crystal  symmetry  case  theory  remark  result
TiTa3C4  Pm-3m  -  r2SCAN meta-GGA  -  phonon contribution to the Helmholtz free energy (T = 50 K) 72 meV atom⁻¹; phonon contribution to the Helmholtz free energy (T = 100 K) 71 meV atom⁻¹; phonon contribution to the Helmholtz free energy (T = 200 K) 61 meV atom⁻¹; phonon contribution to the Helmholtz free energy (T = 298 K) 45 meV atom⁻¹; phonon contribution to the Helmholtz free energy (T = 600 K) -38 meV atom⁻¹; phonon contribution to the Helmholtz free energy (T = 1000 K) -204 meV atom⁻¹
MgSiAsP  Cc  Mg 2p core-level photoemission, reference: magnesium, in space group 194  r2SCAN meta-GGA  -  binding energy below the valence band edge 49.30 eV; chemical shift of the core level -0.20 eV; initial-state core-level shift -1.08 eV; final-state contribution to the core-level shift 0.88 eV
Ba3NbAs3O  Pnma  -  r2SCAN+rVV10  -  Ba RMS displacement per axis at 0 K 0.041 angstrom; Nb RMS displacement per axis at 0 K 0.036 angstrom; As RMS displacement per axis at 0 K 0.047 angstrom; O RMS displacement per axis at 0 K 0.060 angstrom
SmBi2O4I  P4/mmm  at 600 K  r2SCAN meta-GGA  -  frequency ω at which the normalized cumulative κL reaches 50% 63 cm-1; frequency ω at which the normalized cumulative κL reaches 90% 297 cm-1
Ba2MoO5  P1  -  r2SCAN meta-GGA  signs depend on the cell's orientation  SHG tensor component d12 -0.04 pm/V; SHG tensor component d32 0.02 pm/V; SHG tensor component d31 0.01 pm/V; SHG tensor component d16 0.01 pm/V
AlNbO4 (aluminum niobate)  Pbcn  -  r2SCAN meta-GGA  -  Al-projected ⟨ωph⟩ 414 cm-1; Nb-projected ⟨ωph⟩ 243 cm-1; O-projected ⟨ωph⟩ 480 cm-1
ordered Mg0.5Zn0.5SiO3  C2/c  T = 300 K  r2SCAN meta-GGA  -  intragrain lattice thermal conductivity along a for a grain size of 100 nm 3.6 W/m-K; b-axis κph within one 100 nm crystallite 3.1 W/m-K; phonon thermal conductivity in the c direction inside one 100 nm grain 7.4 W/m-K
ScInSeS  R3m  -  r2SCAN meta-GGA  -  second-order elastic constant C11 78.9 GPa; second-order elastic constant C12 20.4 GPa; second-order elastic constant C13 9.6 GPa; second-order elastic constant C33 50.5 GPa; second-order elastic constant C44 11.6 GPa; second-order elastic constant C14 -1.0 GPa